gas-phase reaction [Lu(NMe2)3]2 → 2 Lu(NMe2)3 by a collision-limit estimate on ωB97M(2)//PBE0-D3(BJ) (remark: not checked against measurements) -> log10 of an upper bound on the high-pressure rate constant in s⁻¹ at 200 °C -11.6, log10 of an upper bound on the high-pressure rate constant in s⁻¹ at 300 °C -6.2, log10 of an upper bound on the high-pressure rate constant in s⁻¹ at 400 °C -2.4
regular Hf-O bond near the interface of monoclinic HfO2(001) on amorphous SiO2, 0.3 Å into the monoclinic HfO2 from interface 1, total charge 0, reaction: Hf-O + H2O → Hf-OH + H-O by RPBE (remark: one path at one site in one model; not checked against measurements) -> forward activation energy 1.32 eV, energy of the transition state relative to the final state 0.75 eV, ΔE_rxn 0.57 eV
diamond (carbon), Mg interstitial defect (Mg_i), 1E20 defects/cc, defect charge +2, free-carrier scattering off by r2SCAN + T-matrix and Boltzmann transport (remark: this method missed its lab check on dopants that give free carriers) -> mean phonon-defect scattering rate at 4 THz (force-constant perturbation only) 1.1 ns⁻¹, mean phonon-defect scattering rate at 6 THz (force-constant perturbation only) 6.5 ns⁻¹, mean phonon-defect scattering rate at 8 THz (force-constant perturbation only) 25 ns⁻¹, mean phonon-defect scattering rate at 12 THz (force-constant perturbation only) 150 ns⁻¹, mean phonon-defect scattering rate at 16 THz (force-constant perturbation only) 190 ns⁻¹, mean phonon-defect scattering rate at 24 THz (force-constant perturbation only) 280 ns⁻¹
wurtzite GaN (P63mc), interstitial H, net spin 1 μB at charge 0 and 0 μB at charge -1 by hybrid DFT (HSE06) (remark: one charge is never the lowest (negative U); such values missed their lab check) -> emission linewidth at 0 K for hole capture by the -1 charge state 0.44 eV
Al (aluminum) (Fm-3m, No. 225), 1/2⟨110⟩{001} edge dislocation, Burgers vector 1/2⟨110⟩, line along ⟨110⟩, glide plane (001), core structure: spread on (001), dipole array with cores 42 Å apart by r2SCAN on PBEsol geometries (remark: not checked against measurements; the shear moduli aren't converged) -> core energy above that of the lowest structure in PBEsol 0.037 eV/Å
bare α-quartz SiO2(0001), closed by siloxane bridges, band of the antisymmetric Si-O stretch of O bonded to Hf and two Si (the higher in wavenumber of 2 such; one mode per cell) at the reacting site after the step HfCl4 → HfCl3* + Cl*, 1.4 nm² cell by r2SCAN+rVV10 (remark: not checked against measurements; the product may have lower forms) -> integrated IR absorption intensity per cell, polarised along the surface normal 24 km/mol
amorphous InGaZnO4 quenched at 3 K/ps, O atom (neighbours Zn at 1.95 Å (which has 4 O), Ga at 1.97 Å (4 O), Zn at 2.02 Å (4 O), Zn at 2.18 Å (5 O)), quenched structure 2, no defects, broadening of 1 eV, energy axis shifted so the ZnO peak matches experiment by r2SCAN with a full core hole (remark: not checked against measurements; a learned potential made the glass) -> O K-edge XAS peak cross-section (1st of 3 peaks) 1.15 Mb, O K-edge XAS intensity at the top of peak 2 of 3 (as a cross section) 1.09 Mb, σ_abs at the 3rd of 3 O K-edge peaks 0.34 Mb
bare W(110), MoCl5 adsorbed on a full inhibitor layer of butanoic acid (bound by nPrCOOH → C4H7O* + O* + ½ H2; 4.0 per nm²), 1.48 nm² cell, gas at 10 Pa by transition-state theory on optB88-vdW//r2SCAN+rVV10 (remark: not checked against measurements; with estimated vibrations) -> log10 of the equilibrium fractional coverage by the intact molecule at 400 °C, ignoring reactions -5.0
Zn/Si co-doped rocksalt AlN with 25% Zn and 25% Si on the cation sites, 0 GPa, Al24Zn12Si12N48 quasirandom supercell, single configuration by r2SCAN+rVV10 (remark: not checked against measurements) -> lattice parameter a 4.070 Å
an isolated pair of neutral S and K atoms, lowest electronic state found, relative to the separate atoms by scalar-relativistic LDA (remark: not checked against measurements) -> interaction energy at a separation of 1.6 Å 5.667 eV, interaction energy at a separation of 1.8 Å 1.244 eV, interaction energy at a separation of 2 Å -1.110 eV, interaction energy at a separation of 2.2 Å -2.276 eV
Si(100)-(2×1) with two H per dimer, one on each dimer atom, reaction Si-H* + Si2Cl6 → Si-Si(SiCl3)Cl2* + HCl, cell footprint 1.18 nm² by ωB97M-V//r2SCAN+rVV10 (remark: r2SCAN+rVV10 missed its lab check on barriers) -> transition-state energy relative to the adsorbed state 2.10 eV, transition-state energy relative to the separated reactants 1.45 eV
hydrogen interstitial defect in amorphous In-Ga-Zn oxide of metal composition In:Ga:Zn = 2:1:2, model 5 (161 atoms/cell), Fermi level at EC, reservoir ½H2 by hybrid DFT (HSE06) (remark: a learned potential made the glass; not checked against measurements; the trap may ionise in a larger cell; includes a lasting rearrangement of the glass) -> formation energy of a hydroxyl with two nearby trapped electrons at the most stable site in charge state -1 0.40 eV
rocksalt zirconium monophosphide by r2SCAN + Boltzmann transport (remark: this method missed its lab check; the mean free path is too short for Boltzmann transport to be reliable) -> electron-phonon resistivity ρe-ph at T = 295 K 27.7 micro-ohm cm, electron-phonon resistivity ρe-ph at T = 373 K 35.4 micro-ohm cm, electron-phonon resistivity ρe-ph at T = 673 K 62.9 micro-ohm cm
2H-molybdenum ditelluride (P6_3/mmc, No. 194), P replacing Mo (P_Mo) by G₀W₀@r2SCAN + r2SCAN+rVV10 relaxation energies (remark: not converged with the cell's size; not checked against measurements) -> acceptor ionization energy (−/0) 0.56 eV
SiF4* dissociation to SiF3* + F* on Ni-terminated δ-Ni2Si(100) (cell axes ordered b < a < c) by optB88-vdW//rev-vdW-DF2 (remark: the same calculation in rev-vdW-DF2 missed its lab check) -> energy barrier for the surface reaction from the adsorbed initial state 0.93 eV, apparent activation energy relative to the gas-phase reactant 0.59 eV
elementary step N2O* + * → N2* + O* on Ru(0001) by r2SCAN+rVV10//rev-vdW-DF2 (remark: the same calculation in rev-vdW-DF2 missed its lab check) -> energy barrier for the surface reaction from the adsorbed initial state 0.02 eV, apparent activation energy relative to the gas-phase reactant -1.44 eV